ωB97X-D3(BJ) run on Sn(C2H5)2(CH3)2 + Zn(C2H5)2 → Sn(C2H5)3(CH3) + Zn(C2H5)(CH3) (gas-phase ligand exchange) finished: new Sn–C bond length in the first product = 2.14 Å, Mayer bond order between the newly bonded Sn and C atoms in the first product = 0.98, partial atomic charge (Hirshfeld) on Sn in product 1 = 0.49 e, length of the newly formed Zn–C bond in the second product = 1.94 Å, Mayer bond order of the new Zn-C bond in the second product = 1.01, net charge on Zn in the second product from Hirshfeld population analysis = 0.48 e